At the r²SCAN+rVV10 level, Rb2YPuS4 (P2/m) shows an absolute value of the spin moment μS at the Pu site (SOC included) of 4.54 μB and a total spin magnetic moment with spin-orbit coupling of 4.85 μB per formula unit. According to DFT-r2SCAN, CaPdGa6 (P4/mmm) has a Ca-3d N(EF) per eV per Ca atom of 0.22, a Pd-4d N(EF) per eV per Pd atom of 0.11, a Ga-4s N(EF) per eV per Ga atom of 0.055 and a Ga-4p N(EF) per eV per Ga atom of 0.23. At the DFT-r2SCAN level, Sc3HfAu4 (R-3m) shows an average Sc Bader charge of 1.65 e, an average Hf Bader charge of 1.78 e and an average Au Bader charge of -1.68 e. At the r²SCAN+rVV10 level, Sr4Ni3Bi8 (P-4m2) shows an average Sr Bader charge of 1.37 e, an average Ni Bader charge of -0.33 e and an average Bi Bader charge of -0.56 e. At the DFT-r2SCAN level, V3SiB4 (Pmmm) shows a mean atomic volume of 8.8 Å³/atom. At the DFT-r2SCAN level, NbW2B4 (Immm) shows a reflectance at 450 nm of 58 %, a reflectance at 550 nm of 68 %, a reflectance at 633 nm of 70 % and a reflectance at 650 nm of 70 %. According to r²SCAN+rVV10, KNaHgSe2 (P2/c) has a hole effective mass at 11° from the normal to the bc plane of 1.1 m0, a hole effective mass along [010] of 1.4 m0 and a hole mass 11° off the c-axis of 1.8 m0. According to DFT-r2SCAN, Ca8Ga2Al (C2/m) has a minimum calcium–gallium bond distance d_min of 3.05 Å and a minimum calcium–aluminum bond distance d_min of 3.23 Å. According to r²SCAN+rVV10, Cs4PaSe4 (I-42m) has a mean atomic volume of 44.1 Å³/atom. According to DFT-r2SCAN, La2Au4Zn3Ge (P-4m2) has a C11 of 133 GPa, a C12 of 62.2 GPa, a C13 of 92.7 GPa, a C33 of 118 GPa, a C44 of 24.3 GPa and a C66 of 13.9 GPa. At the DFT-r2SCAN level, Ta3Ga (I-4) shows an average Ta Bader charge of 0.43 e and an average Ga Bader charge of -1.30 e. According to r²SCAN+rVV10, RbNaCaCl4 (Imma) has a rubidium electric field gradient (Vzz) of -5.76 ×10²¹ V/m², a Rb quadrupolar asymmetry parameter ηQ of 0.11, a Rb quadrupolar coupling constant CQ (absolute value) of 18.6 MHz, a highest pure quadrupole resonance frequency of rubidium of 9.32 MHz, a sodium electric field gradient (Vzz) of 1.04 ×10²¹ V/m² and a Na quadrupolar asymmetry parameter ηQ of 0.36. At the DFT-r2SCAN level, BaAgRhF6 (P312) shows an electron DOS effective mass of 8.3 m0, a conduction-band effective DOS at 300 K of 6e+20 per cm³, a CB1–CB2 separation of 0.08 eV, a hole mass of 37 m0, a hole DOS effective mass of 34 m0 and a hole effective density of states (Nv) at 300 K of 5e+21 per cm³. According to DFT-r2SCAN, Ti3Fe8In (R3m) has a Ti-3d N(EF) per eV per Ti atom of 0.49, a Fe-3d N(EF) per eV per Fe atom of 0.39, an In-5s N(EF) per eV per In atom of 0.035 and an In-5p N(EF) per eV per In atom of 0.38. At the r²SCAN+SOC level, Sr2CaP4 (Fdd2) shows a spin-splitting energy ΔE (VB) of 1 meV and a spin splitting of the conduction band of 0.00 meV. According to DFT-r2SCAN, Ti2PtCu2AuZn2 (P-4m2) has a density of states at the Fermi energy including spin-orbit interaction of 0.63 per eV per atom.